Computed values

amorphous In-Zn oxide (In:Zn = 1:2), O atom (bonded to 2 In and 2 Zn; to 2 In and 1 Zn without the defect; 3.03 Å from the defect) at an O vacancy (charge +2; the missing O was bonded to 2 In and 2 Zn; nearest metals Zn at 1.9 Å, In at 1.9 Å, Zn at 2.0 Å, In at 2.5 Å and Zn at 3.0 Å)
functional: HSE06 on r²SCAN geometries
remark: such values missed their lab check; a learned potential made the glass
C_Q (e²qQ/h) of ¹⁷O: -3.27 MHz